Computed values

| Formula | Symmetry | Case | Functional | Average strain perpendicular to the loading direction [%] |
|---|---|---|---|---|
| Ca2H3PO6 | P-62m, No. 189 | +3.6% axial strain in the [0001] direction | r²SCAN | -0.616 |
| CaHfAg2Sn4 | P4/mmm | -1.5% uniaxial strain along [110] | GGA-PBEsol | 0.410 |
| TaW2MoS8 (tantalum tungsten molybdenum sulfide) | P3m1, No. 156 | +1.5% axial strain in the [1-100] direction | r2SCAN+D3(BJ) | -0.275 |
| HgSnN2 | R3m | -1.2% uniaxial strain along [11-20] | GGA-PBEsol | 0.466 |